Calculated properties

r²SCAN gives Cd₃MgZn₂Se₅Te [Cm] a V/N of 27.3 Å^3/atom.
HSE06 predicts that YbNbO₄ (ytterbium niobium oxide) [I4₁/amd] has a V/N of 13.9 Å^3/atom.
r²SCAN predicts that the Au-Ag-Cd-Sn compound Au₄Ag₂Cd₂Sn [C2/m] has a V/N of 19.3 Å^3/atom.
r²SCAN gives ScGa3N4 [P-43m] a V/N of 12.2 Å^3/atom.
r²SCAN predicts that the Ba-Pd-Ag compound Ba₆PdAg₅ [Cmmm] has a V/N of 33.0 Å^3/atom.
PBEsol gives the Ir-Rh-Pt compound IrRh₂Pt [R-3m] a V/N of 14.0 Å^3/atom.
MACE-MPA-0 (machine-learned potential) gives the Ta-V-Pt compound Ta₃V₃Pt₂ [R32] a V/N of 15.9 Å^3/atom.
HSE12 gives the Co-Cu compound CoCu₅ [Pm] (remark: doubtful: this method may have relaxed the cell to another structure than the given one) a V/N of 12.2 Å^3/atom.
LDA gives InGaAl₂S₆ (indium gallium aluminum sulfide) [R3] a V/N of 18.0 Å^3/atom.
r2SCAN+D3(BJ) predicts that Pd5SnSe2 [I4/mmm] has a V/N of 18.0 Å^3/atom.
PBEsol gives Ag3AuC4N4S4 [P1] a V/N of 17.8 Å^3/atom.
r²SCAN gives LaIrRhO₆ (lanthanum iridium rhodium oxide) [P312] (remark: not the ground state) a V/N of 13.5 Å^3/atom.
r²SCAN predicts that the Fe-In-Ga compound Fe₁₃InGa₂ [Amm2] has a V/N of 12.6 Å^3/atom.
PBEsol gives the Rh-Pt-Ni-Al compound RhPt₂Ni₂Al₅ [P4/mmm] a V/N of 13.1 Å^3/atom.
PET-OMAD-S (machine-learned potential) gives the Pt-Zn-In-Ga compound Pt₈ZnIn₅Ga₂ [Amm2] a V/N of 16.4 Å^3/atom.
HSE06 gives Li₂ZrCoCu₂Al₃ [Amm2] a V/N of 14.7 Å^3/atom.